Calculated properties

We ran r2SCAN+rVV10 on the (110) facet of ZrNiBi (F-43m) (NM calculation) and found that its work function φ is 4.14 eV. When the (110) facet of Mg2ReIr4B2As (P4/mbm) is calculated with DFT-r2SCAN, the work function φ is 4.62 eV. We ran DFT-r2SCAN on the (310) facet of HfZn (Pm-3m) and found that its work function φ is 3.97 eV. When the (123) surface of Mg3Cu3Ga8 (Immm) is calculated with DFT-r2SCAN, the work function φ is 4.23 eV. When the (031) facet of Y3Cu2Ga9 (Immm) is calculated with DFT-r2SCAN, the work function φ is 3.73 eV. We ran DFT-PBEsol on the (210) surface of Zr3Si (P42/n) and found that its work function φ is 3.71 eV. We ran DFT-r2SCAN on the (110) facet of B2 PdBe and found that its work function φ is 5.07 eV. When the (114) facet of La3Zn4Ga4 (Immm) is calculated with DFT-r2SCAN, the work function φ is 3.75 eV. We ran r2SCAN+rVV10 on the (11-24) facet of ordered Zr0.5Ti0.5B2 (P6/mmm) and found that its work function φ is 4.10 eV. We ran DFT-r2SCAN on the (010) facet of Ti11Co4Ga9 (Cmmm) and found that its work function φ is 4.64 eV. We ran DFT-PBEsol on the (21-1) facet of Ti5N2 (C2/c) and found that its work function φ is 3.29 eV. We ran DFT-r2SCAN on the (10-12) facet of B82-Zr2Al (P63/mmc) and found that its work function φ is 3.77 eV. When the (001) surface of Th3Pd2Si4 (C2/m) is calculated with DFT-r2SCAN, the work function φ is 3.85 eV. We ran DFT-r2SCAN on the (103) facet of MgPdAl (Imma) and found that its work function φ is 4.14 eV. When the (211) facet of Eu3InO (Pm-3m) is calculated with r2SCAN+rVV10, the work function φ is 2.60 eV. We ran DFT-r2SCAN on the (101) facet of Sr3AlGe2 (Pnma) and found that its work function φ is 2.30 eV. We ran DFT-r2SCAN on the (151) surface of NiPt5 (Cmmm) and found that its work function φ is 5.33 eV. We ran DFT-r2SCAN on the (11-20) facet of Sc4TlAl (P-6m2) and found that its work function φ is 3.77 eV. We ran DFT-r2SCAN on the (010) facet of Zr3GeSi (Cmmm) and found that its work function φ is 3.33 eV. When the (170) facet of Hf2CuSi4 (Cmcm) is calculated with DFT-r2SCAN, the work function φ is 4.41 eV. We ran DFT-r2SCAN on the (0001) facet of AlB2-type scandium diboride (P6/mmm) and found that its work function φ is 3.26 eV. In the lab, ScB2 (P6/mmm) shows a work function of 2.9 eV (298 K). When the (111) facet of PrBeN (Cmcm) is calculated with r2SCAN+rVV10, the work function φ is 2.67 eV. We ran DFT-r2SCAN on the (101) facet of HfZrCuSi4 (Cmcm) and found that its work function φ is 4.23 eV. When the (100) surface of L10 PdAg (P4/mmm) is calculated with DFT-r2SCAN, the work function φ is 4.71 eV. We ran DFT-r2SCAN on the (211) facet of trichromium silicide (Pm-3n) and found that its work function φ is 4.14 eV. In experiments on Cr3Si (phase not stated), the work function is 3.23 eV (1400 K, thermionic emission). We ran DFT-r2SCAN on the (110) facet of L21 Rh2FeSn and found that its work function φ is 4.63 eV. We ran DFT-r2SCAN on the (110) facet of La3Ru8B6 (Fmmm) and found that its work function φ is 4.15 eV. When the (100) surface of Cu2InS3 (Fdd2) is calculated with DFT-r2SCAN, the work function φ is 5.58 eV. We ran DFT-r2SCAN on the (100) facet of Hf3Pb (I4/mmm) and found that its work function φ is 3.93 eV. When the (001) facet of YZr4Ru5 (P4/mmm) is calculated with DFT-r2SCAN, the work function φ is 2.42 eV. We ran DFT-r2SCAN on the (010) facet of Zr3Ni2Ge3 (Cmcm) (NM calculation) and found that its work function φ is 3.38 eV. When the (116) facet of Ni5GaAl2 (I4/mmm) (NM calculation) is calculated with DFT-r2SCAN, the work function φ is 4.72 eV.